Calculated properties

Formula & Symmetry & System & Theory & Remark & Defect formation energy at mid-gap [eV] & Equilibrium charge state for a mid-gap Fermi level [e] \\
\hline
cubic ordered ZnSe$_{0.25}$S$_{0.75}$ & P$\bar{4}$3m & boron substituting for selenium (B$_\text{Se}$), ordered compound, μ$_i$ set to the pure elements & rev-vdW-DF2 with HSE06 band edges & not checked against measurements & 5.33 & -1 \\